Computed values

At the r2SCAN meta-GGA level, CaTiPt2Ge (I-4m2) shows a phonon-limited basal-plane resistivity at 300 K of 46.53 μΩ-cm, a 300 K lattice-scattering resistivity along c of 51.03 μΩ-cm, an EPC constant λ of 0.470 and an electron mean free path (EMFP) at 300 K of 3.488 nm.

At the r2SCAN meta-GGA level, BaAuInGe2 (I4mm) (keeping the BaAuAlGe2 lattice) shows a phonon-limited basal-plane resistivity at 300 K of 12.03 μΩ-cm, a 300 K lattice-scattering resistivity along c of 24.00 μΩ-cm, an EPC constant λ of 0.384 and an electron mean free path (EMFP) at 300 K of 11.69 nm.

At the GGA-PBEsol level, V2PdN (P63/mmc) (on the lattice of Ti2PdN) shows a phonon-limited basal-plane resistivity at 300 K of 18.35 μΩ-cm, a 300 K lattice-scattering resistivity along c of 28.33 μΩ-cm, an EPC constant λ of 0.356 and an electron mean free path (EMFP) at 300 K of 5.032 nm.

According to r2SCAN meta-GGA, Ti4GaSnN2 (P-6m2) (keeping the Zr4GaSnN2 lattice) has a phonon-limited basal-plane resistivity at 300 K of 46.16 μΩ-cm, a 300 K lattice-scattering resistivity along c of 250.9 μΩ-cm, an EPC constant λ of 0.759 and an electron mean free path (EMFP) at 300 K of 2.449 nm.

According to GGA-PBEsol, Ba4CuZn (P4/mmm) (on the lattice of Ba4AgZn) has a phonon-limited basal-plane resistivity at 300 K of 62.31 μΩ-cm, a 300 K lattice-scattering resistivity along c of 92.49 μΩ-cm, an EPC constant λ of 0.614 and an electron mean free path (EMFP) at 300 K of 2.982 nm.

According to r2SCAN meta-GGA, TiMoCAs (P-6m2) (keeping the TiNbCAs lattice) has a phonon-limited basal-plane resistivity at 300 K of 88.43 μΩ-cm, a 300 K lattice-scattering resistivity along c of 68.28 μΩ-cm, an EPC constant λ of 0.873 and an electron mean free path (EMFP) at 300 K of 2.360 nm.

According to GGA-PBEsol, Mg3La (I4/mmm) has a phonon-limited basal-plane resistivity at 300 K of 53.25 μΩ-cm, a 300 K lattice-scattering resistivity along c of 51.02 μΩ-cm, an EPC constant λ of 0.352 and an electron mean free path (EMFP) at 300 K of 5.452 nm.

According to GGA-PBEsol, YAlSi (P4/nmm) has a phonon-limited basal-plane resistivity at 300 K of 38.71 μΩ-cm, a 300 K lattice-scattering resistivity along c of 34.80 μΩ-cm, an EPC constant λ of 0.471 and an electron mean free path (EMFP) at 300 K of 4.791 nm.

According to r2SCAN meta-GGA, SrPtAl2 (R3m) has a phonon-limited basal-plane resistivity at 300 K of 19.74 μΩ-cm, a 300 K lattice-scattering resistivity along c of 46.22 μΩ-cm, an EPC constant λ of 0.517 and an electron mean free path (EMFP) at 300 K of 7.878 nm.

According to GGA-PBEsol, Pd ((111) biaxial strain, ε = -1.5%) has a phonon-limited basal-plane resistivity at 300 K of 6.924 μΩ-cm, a 300 K lattice-scattering resistivity along c of 7.960 μΩ-cm, an EPC constant λ of 0.327 and an electron mean free path (EMFP) at 300 K of 8.248 nm. Experimentally, unstrained Pd (Fm-3m) has a resistivity of 10.8 μΩ cm (293 K) and a resistivity of 11 μΩ cm (293 K).

According to r2SCAN meta-GGA, SrMg2Zn2 (I4/mmm) has a phonon-limited basal-plane resistivity at 300 K of 10.45 μΩ-cm, a 300 K lattice-scattering resistivity along c of 9.605 μΩ-cm, an EPC constant λ of 0.374 and an electron mean free path (EMFP) at 300 K of 10.22 nm.

According to r2SCAN meta-GGA, YScCTe (P-3m1) (remark: doubtful) has a phonon-limited basal-plane resistivity at 300 K of 51.52 μΩ-cm, a 300 K lattice-scattering resistivity along c of 326.1 μΩ-cm, an EPC constant λ of 0.214 and an electron mean free path (EMFP) at 300 K of 9.085 nm.